With TASK, we obtain for interstitial H atom in the vicinity of the a-La2O3/a-HfO2 interface (host a-HfO2, depth from interface 1: 2.6 Å, bonded neighbors: 1 O at q = +1, 1 Hf and 2 La at q = -1) (remark: one site in one model; a metastable level in HSE06; the H stays a proton, with its electrons on the stack's own atoms; a charge may be bound only by the small cell; its depth differs with its charge; the same calculation in HSE06 missed its lab check) a transition level above valence band of amorphous La2O3 (0/-1) of 1.00 eV.
Calculations on an O vacancy near the interface of amorphous La2O3 on amorphous SiO2 (1.8 Å into the amorphous La2O3 from interface 1) with HISS (remark: one site in one model; the glass itself may hold the carrier; the defect moves or rebonds away from this site; a lower structure may be missing; the same calculation in HSE06 missed its lab check) yield a transition level above valence band of amorphous La2O3 (+2/0) of 4.88 eV.